Calculated properties

HSE06 run on tetragonal Hf0.5Zr0.5O2 in P42/nmc with La at 12.5% and Ti at 6.25% of the cation sites and O vacancies at 3.12% of the O sites for charge neutrality, no applied stress, one SQS realization with cell contents Hf13Zr13La4Ti2O62 (remark: not checked against measurements; the tetragonal cell is distorted, and is tetragonal only on average) finished: average high-frequency dielectric constant ε∞ = 4.54
GGA-PBEsol run on tetragonal (P42/nmc) HfO2 with V on 12.5% of the cation sites and N on 6.25% of the anion sites, stress-free, one quasi-random Hf28V4O60N4 cell (remark: not checked against measurements; the tetragonal cell is distorted, and is tetragonal only on average) finished: average high-frequency dielectric constant ε∞ = 5.66
GGA-PBEsol run on tetragonal (P42/nmc) Hf0.5Zr0.5O2 with Y on 6.25% of the cation sites and W on 3.12% of the cation sites, stress-free, one quasi-random Zr15Hf14Y2WO64 cell (remark: not checked against measurements) finished: average high-frequency dielectric constant ε∞ = 5.38
GGA-PBEsol run on Al-substituted m-phase ZrO2 (P21/c), cation-site fraction 12.5%, compensating vacancies on 3.12% of the O sites, dopants clustered on neighbouring sites, Zr28Al4O62 supercell, zero stress (remark: not checked against measurements) finished: average high-frequency dielectric constant ε∞ = 5.04